compound	system	theory	strain energy [meV/atom]	shear stress [GPa]
wurtzite indium monoantimonide	shear strain of +1.5% between the [1-100] and [11-20] directions	DFT (LDA)	0.429	0.304